{"formula": "substitutional Sc on the Ni site 0.7 Å below the Ni-terminated δ-Ni₂Si(100) surface", "case": "off-site relaxation of Sc, indices for a cell with b < a < c", "xc": "rev-vdW-DF2", "remark": "run without spin, though it may be magnetic", "height of Sc above the clean surface's top atoms [Å]": 0.49, "displacement of Sc from the lattice site [Å]": 1.17, "distance from Sc to the nearest Ni [Å]": 2.54, "distance from Sc to the nearest Si [Å]": 2.61, "Bader charge of Sc [e]": 1.33, "largest displacement of a host atom [Å]": 0.25}